formula, space group, case, theory, result, observed
orthorhombic TiRuSi, "Pnma, orthorhombic", under uniaxial strain of -1% in the [010] direction, r²SCAN, cell parameter a 6.119 Å; b-axis lattice constant 3.938 Å; c-axis lattice parameter 7.161 Å; ρ 6.814 g cm⁻³; avg. NN distance r_NN 2.481 Å; minimum distance from Ru to its nearest neighbors 2.374 Å, -
tetragonal Ti12Cu3Ni, "I4/mmm, tetragonal", under uniaxial strain of +2% in the [110] direction, r²SCAN, cell parameter a 5.835 Å; c-axis lattice parameter 14.71 Å; ρ 5.466 g cm⁻³; avg. NN distance r_NN 2.693 Å; minimum distance from Ni to its nearest neighbors 2.629 Å; longest Ni–neighbour distance in the first coordination sphere 2.917 Å, -
Ti2TaMoC3, P-1, P-1 order with 80% unlike pairs, r²SCAN, cell parameter a 5.328 Å; b-axis lattice constant 6.151 Å; c-axis lattice parameter 6.155 Å; ρ 8.248 g cm⁻³; avg. NN distance r_NN 2.106 Å, -
orthorhombic copper germanium selenide, -, under uniaxial strain of +2.25% in the [010] direction, r²SCAN, cell parameter a 3.986 Å; b-axis lattice constant 11.99 Å; c-axis lattice parameter 5.468 Å; ρ 5.549 g cm⁻³; avg. NN distance r_NN 2.396 Å; minimum distance from Ge to its nearest neighbors 2.388 Å, "Cu2GeSe3 (Imm2): a = 5.589, c = 5.485 Å (298 K, on the paper's own axes); unstrained Cu2GeSe3 (Imm2): density 5.57 g/cm³"